Simulation summary

A-type lanthanum oxide, Ta interstitial defect / HSE06 (remark: a lower state may be missing; spin-orbit coupling matters here, and is left out; less sure for a partly filled d or f shell; r2SCAN misplaces the host's 4f levels; an unsure finite-size correction; the host's gap may be too narrow; this method missed its lab check) / transition level above valence band (+5/+3): 3.32 eV / transition level below conduction band (+5/+3): 1.96 eV
β-phase Si3N4 (0001) surface with areal densities of 6.0 NH2/nm² and 6.0 NH/nm², band of the symmetric C-H stretch of CH3 bonded to C (mixed with the antisymmetric C-H stretch of CH3 bonded to O; 2 modes per cell) at the reacting site after the step N-H* + Hf(MeCp)2Me(OMe) → N-Hf(MeCp)2(OMe)* + CH4, A_cell = 1.5 nm² / rev-vdW-DF2 (remark: not checked against measurements; the product may have lower forms) / infrared intensity (per cell, field normal to the surface): 22 km/mol
Ti-doped ZnO (P63mc, 2.78% of Zn sites substituted, 1.2×10²¹ cm⁻³), neutral dopants in a periodic supercell, undoped r2SCAN lattice parameters, without SOC / r²SCAN (remark: not checked against measurements) / mean energy of the lowest Ti d level in the conduction band (above the valence band edge): 2.94 eV / bottom of the lowest Ti d level in the conduction band (above the valence band edge): 2.84 eV / top of the lowest Ti d level in the conduction band (above the valence band edge): 2.96 eV / filling of the lowest Ti d level in the conduction band: 1 % / share on Ti of the lowest Ti d level in the conduction band: 75 %
InGaZnO4 (space group R3m) doped with 3.1×10²¹ cm⁻³ Nb on 25% of the Zn sites, crystal with separate Ga and Zn layers, neutral dopants in a periodic supercell, undoped r2SCAN lattice parameters, without SOC / r²SCAN (remark: not checked against measurements) / Fermi level above the conduction band edge (undoped host with as many electrons in rigid bands): 1.979 eV / density of states at the Fermi level (undoped host with as many electrons in rigid bands): 3.4e+21 per eV per cm³